{"formula": "InGa4Al2Sb7", "sg": "R3m", "case": "-3% biaxial strain in the (0001) plane", "xc": "r2SCAN", "cell parameter a [Å]": 4.260, "unit-cell parameter c [Å]": 76.45, "crystal density [g cm⁻³]": 5.390, "avg. NN distance rNN [Å]": 2.636, "minimum distance from In to its nearest neighbors [Å]": 2.727, "largest In–ligand distance in the first coordination shell [Å]": 2.816}
{"formula": "Ti3Ag3Au", "sg": "Cmmm", "case": "-0.8% biaxial strain in the (010) plane", "xc": "PBEsol", "cell parameter a [Å]": 4.649, "unit cell dimension b [Å]": 21.10, "unit-cell parameter c [Å]": 4.650, "crystal density [g cm⁻³]": 9.672, "avg. NN distance rNN [Å]": 2.739, "minimum distance from Au to its nearest neighbors [Å]": 2.724}
{"formula": "C4H5BrN2O", "sg": "P-1", "case": "at 3 GPa", "xc": "r2SCAN+D3(BJ)", "cell parameter a [Å]": 6.208, "unit cell dimension b [Å]": 6.704, "unit-cell parameter c [Å]": 6.679, "crystal density [g cm⁻³]": 2.431, "avg. NN distance rNN [Å]": 1.224, "minimum distance from H to its nearest neighbors [Å]": 1.006}
{"formula": "NbPt2S4Se2", "sg": "C2/m", "case": "at 4.5 GPa", "xc": "r2SCAN+D3(BJ)", "cell parameter a [Å]": 17.91, "unit cell dimension b [Å]": 3.529, "unit-cell parameter c [Å]": 5.300, "crystal density [g cm⁻³]": 7.627, "avg. NN distance rNN [Å]": 2.416, "minimum distance from Pt to its nearest neighbors [Å]": 2.361}